At the r2SCAN+D3(BJ)-ATM level, the As(S) defect (site 6 of 7) in MgCd2Zn4S7 (Cm) (1 of 14 replaced) shows a calculated largest eigenvalue gap in the neighborhood of the Fermi level of 1.649 eV and a calculated gap between the highest occupied and lowest unoccupied levels of 0.000 eV.
According to HSE06, the Nb(V) defect in VP2O7 (C2/c) (1 of 4 replaced) (remark: doubtful) has a calculated largest eigenvalue gap in the neighborhood of the Fermi level of 2.837 eV.
At the GW (G0W0@r2SCAN) level, K2InBiBr6 (R3) shows a calculated largest eigenvalue gap in the neighborhood of the Fermi level of 3.198 eV and a calculated gap between the highest occupied and lowest unoccupied levels of 3.198 eV.
At the HSE06 level, K2SrBe2F8 (R-3m) shows a calculated largest eigenvalue gap in the neighborhood of the Fermi level of 9.691 eV and a calculated gap between the highest occupied and lowest unoccupied levels of 9.691 eV.
According to HSE06, the Mn(Cu) defect in 3R beta-CuCNS (R3m) (1 of 8 replaced) has a calculated largest eigenvalue gap in the neighborhood of the Fermi level of 2.239 eV, a calculated gap between the highest occupied and lowest unoccupied levels of 0.539 eV, a total magnetic moment per cell of 4 Bohr magnetons and a largest local magnetic moment (spin contribution) of 3.849 Bohr magnetons. Measurements on CuCNS (β, R3m) find an optical gap of 3.6 eV (p-type, absorption edge at 345 nm, diffuse reflectance).
According to DD-r2SCANH, the S(Te) defect in stannite-type Cu2ZnSiTe4 (1 of 16 replaced) has a calculated largest eigenvalue gap in the neighborhood of the Fermi level of 0.966 eV and a calculated gap between the highest occupied and lowest unoccupied levels of 0.966 eV. In experiments on undoped Cu2ZnSiTe4 (tetragonal, I-42m), the band gap is 1.47 eV.
According to CAM-B3LYP, S substituting for O (next to 1 Ga and 2 Ge) in α-Ga4GeO8 (C2/m) (1 in 24) has a calculated largest eigenvalue gap in the neighborhood of the Fermi level of 6.828 eV and a calculated gap between the highest occupied and lowest unoccupied levels of 6.828 eV.
According to HSE06, CsNaHgS2 (C2/m) has a calculated largest eigenvalue gap in the neighborhood of the Fermi level of 3.405 eV and a calculated gap between the highest occupied and lowest unoccupied levels of 3.405 eV.
According to r2SCAN+rVV10, InAl7P4As4 (Pm) has a calculated largest eigenvalue gap in the neighborhood of the Fermi level of 1.914 eV and a calculated gap between the highest occupied and lowest unoccupied levels of 1.914 eV.
At the HSE06 level, the neutral O(i) defect in Ca2MnWO6 (P21/c) (40-atom supercell) (remark: not the ground state) shows a calculated largest eigenvalue gap in the neighborhood of the Fermi level of 1.394 eV, a calculated gap between the highest occupied and lowest unoccupied levels of 1.394 eV, a total magnetic moment per cell of 18 Bohr magnetons and a largest local magnetic moment (spin contribution) of 4.411 Bohr magnetons.
At the TPSSh level, the neutral Sn(i) defect in MgTl2SnTe4 (I-42m) (32-atom supercell) shows a calculated largest eigenvalue gap in the neighborhood of the Fermi level of 0.533 eV and a calculated gap between the highest occupied and lowest unoccupied levels of 0.533 eV.
At the HSE06 level, BaAu2P4 (Fddd) shows a calculated largest eigenvalue gap in the neighborhood of the Fermi level of 0.693 eV and a calculated gap between the highest occupied and lowest unoccupied levels of 0.693 eV.
According to r2SCAN+rVV10, WMo3S2Te6 (Imm2) has a calculated largest eigenvalue gap in the neighborhood of the Fermi level of 0.644 eV and a calculated gap between the highest occupied and lowest unoccupied levels of 0.644 eV.
At the PBEsol level, the Te(I) defect in gamma-Ag3SI (1 of 9 replaced) shows a calculated largest eigenvalue gap in the neighborhood of the Fermi level of 0.315 eV and a calculated gap between the highest occupied and lowest unoccupied levels of 0.000 eV. Experiment gives undoped Ag3SI (β, Pm-3m) an optical gap of 1.11 eV (298 K, annealed, photoacoustic spectroscopy).
At the HSE06 level, the Ga(Mg) defect in MgNi2O4 (I41/amd) (1 of 4 replaced) shows a calculated largest eigenvalue gap in the neighborhood of the Fermi level of 0.536 eV, a calculated gap between the highest occupied and lowest unoccupied levels of 0.000 eV, a total magnetic moment per cell of 9 Bohr magnetons and a largest local magnetic moment (spin contribution) of 1.188 Bohr magnetons.
According to AK13, the Sn(Sb) defect (site 2 of 4) in Bi2Sb4Te9 (P3m1) (1 of 12 replaced) has a calculated largest eigenvalue gap in the neighborhood of the Fermi level of 0.489 eV and a calculated gap between the highest occupied and lowest unoccupied levels of 0.000 eV.